First-principles data

[r2SCAN meta-GGA] double perovskite Ba2HoO6Ta: largest spin moment on one atom = 3.881 μB
[r2SCAN meta-GGA] Pt2Ag5, (100) film, about 9 Å thick ({310} on the underlying cubic axes), with Au for the outermost Ag (remark: doubtful): density of states within about 0.2 eV of the Fermi level = 0.297 states/eV per atom
[vdW-DF-cx] Hf4Mn in I4/m: density of states within about 0.2 eV of the Fermi level = 0.961 states/eV per atom
[optB88-vdW] Al3Ga2N4P in R3m, carbon-on-nitrogen substitution (site 3 of 4), site fraction 1/12 (remark: doubtful: it includes the strain energy of another functional's geometry): substitution energy = 1.91 eV